First-principles data

When clinoenstatite (magnesium metasilicate) [P21/c, #14] ((010) in-plane biaxial strain of +1.6%) is calculated with HSEsol, the calculated lowest direct band-gap energy E_dir is 6.486 eV. As measured, unstrained MgSiO3 (enstatite, Pbca) has a band gap of 8.8 eV (300 K, normal-incidence specular reflectance).
We ran mBJ on lithium tellurite [Cc, #9] ((100) in-plane biaxial strain of +1%) and found that its electron effective mass m* is 1.26 m0.
When Ni1 Pt1 W2 [Pmmm, #47] ((001) in-plane biaxial strain of +1%) is calculated with PET-OMat-S (machine-learned potential), the lowest zone-center optical phonon frequency (negative if imaginary) is 68.89 cm^-1.
We ran r2SCAN on Cu2CdZrSe4 [I-42m] and found that its ΔEf is -0.8 eV atom⁻¹.
When Al1 Li3 Sr1 Te4 [P-43m, #215] ((001) in-plane biaxial strain of +2%) is calculated with PBE, the directional harmonic mean hole mass ⟨1/mh*⟩⁻¹ is 0.817 m0, the E(ε) − E(0) is 3.320 meV/atom and the average in-plane stress (tensile positive) is 0.908 GPa.
We ran PBEsol on BiFeO3 [R3c] (-0.5% biaxial strain in the (0001) plane) (remark: not the ground state) and found that its magnetic moment is 0.6 μB/atom. As measured, BiFeO3 (perovskite) has a saturation moment per atom of 0.01 μB (in a saturating field, 5 K, weak ferromagnetism of canted antiferromagnet, epitaxial film, SQUID magnetometry).
We ran PBE on Co1 Ni2 Pd1 [P-6m2, #187] and found that its ⟨vF⟩ is 2.656 10⁵ m/s, its spin polarisation near the Fermi level is -71.68 %, its largest single-site spin moment (m_max) is 1.814 μB, its intraband plasma frequency ωp (isotropic average) is 5.935 eV, its bare in-plane plasma frequency ωp,ab is 6.365 eV and its bare c-axis plasma frequency ωp,c is 4.963 eV.
We ran PBEsol on Co2 Ni1 Si6 [P-3m1, #164] and found that its average volume per atom is 13 A^3/atom.
When nickel(II) oxide [R-3m, #166] is calculated with MS2, the largest single-site spin moment (m_max) is 1.573 μB. Experiment gives it an ordered moment of 1.8 μB (NaCl type, rhombohedrally distorted, for Ni).
When C49-titanium disilicide (applied [100]–[010] shear of +4.5%) is calculated with LDA, the calculated band gap is 0.0 eV. As measured, unstrained TiSi2 (C49, Cmcm) has a band gap of 0 eV (metallic, no gap).
We ran LDA on TaVO5 [P2/m] (at 10 GPa) (remark: doubtful) and found that its electron effective mass m* is 0.83 m0.
When CuWS4 [P-1] is calculated with PBE, the average volume per atom is 19 A^3/atom.